Computed values

intermetallic Li2SrPbBi2 (P-3m1) by PBEsol+D3(BJ) -> reflectance R at λ = 589 nm 63.98 %, refractive index n (λ = 589 nm) 3.908, Im(ñ) at 589 nm 4.394, refractive index n (λ = 193 nm) 0.929, Im(ñ) at 193 nm 1.953
ordered Sn0.5Ge0.5 (P3m1), (11-20) plane strained biaxially by +1.5% by r2SCAN -> out-of-plane strain ε⊥ for the (11-20) orientation -0.705 %
ordered Ca0.25Sr0.75S (Cmmm) by r2SCAN -> density 3.381 g/cm3, average nearest-neighbour interatomic distance 2.954 Å, lattice parameter a 8.431 Å, lattice parameter b 11.92 Å, c 4.215 Å, average Ca-site bond length (6 nearest neighbors) 2.929 Å
B3N2P (I-4m2), -0.75% biaxial strain in the (110) plane by HSE06 -> theoretical E_gap 2.30 eV
VWMo2Si8 (vanadium tungsten molybdenum silicide) (P4/mmm) by HISS -> electronic density of states near the Fermi level (within about 0.4 eV) 0.172 states/eV per atom
La2Y3LiS8 (P1) by PBEsol -> aggregate shear-wave velocity VS 2.920 km/s, θD from elastic constants 352.3 K
W5Mo4 (I4/mmm), -3% biaxial strain in the (100) plane, other dimensions held by PET-OMAD-S (machine-learned potential) -> total energy per atom referenced to zero strain 59.91 meV/atom, average in-plane normal stress (+ tensile, − compressive) -22.11 GPa
Ni2Ge (nickel germanide) (P-62m) by PBEsol -> bulk resistivity at room temperature 13.9 μΩ-cm
BaIn2 (Imma), +0.75% biaxial strain in the (001) plane by MACE-MPA-0 (machine-learned potential) -> cell volume per atom 33.3 Å^3/atom
IrRhZnAl (F-43m), -0.8% biaxial strain in the (110) plane by SevenNet-l3i5 (machine-learned potential) -> total energy per atom referenced to zero strain 1.618 meV/atom, average in-plane normal stress (+ tensile, − compressive) -2.409 GPa
BrF5 (Cmc2_1), at a pressure of 4.5 GPa by MACE-MPA-0+D3(BJ) (machine-learned potential) (remark: doubtful: it relaxed to a cell whose proportions differ from the given one's by over 8%) -> cell volume per atom 13.7 Å^3/atom
CuC2N3 (Cmcm), (010) plane strained biaxially by +2% by SevenNet-l3i5+D3(BJ) (machine-learned potential) (remark: doubtful: it relaxed to a cell whose proportions differ from the given one's by over 8%) -> cell volume per atom 12.7 Å^3/atom